compound, case, theory, remark, result
bare Ta(110) surface, "Si atom (in C4H12NSi; bonded to N and 2 C, and to 3 Ta of the surface) of reacted SiMe2(NMe2)2 (split into C4H12NSi (on Ta), C2H5N (on Ta) and H (on Ta)), adsorption density 0.81 nm⁻²", PBEsol ΔSCF on r²SCAN+rVV10 geometries, not checked against measurements; other products may be lower, "core-level Si 2p3/2 binding-energy shift (relative to Si bonded to 2 N and 2 C in gaseous SiMe2(NMe2)2, after adding the adsorbate-free surface's work function) -0.77 eV"
low quartz (SiO2), "sulfur-fluorine pair (S_O–F_i), charge 0, spin 1/2, about C1 symmetry, nucleus: Si with 3 O at 1.60 to 1.61 Å and 1 S at 2.09 Å, 2.09 Å from the atom with the most spin", HSE06, -, net spin on the atom (in its Voronoi cell) 0.009 electrons; net s spin on the atom (in its PAW sphere) -0.003 electrons; net p spin on the atom (in its PAW sphere) -0.005 electrons; net d spin on the atom (in its PAW sphere) 0.002 electrons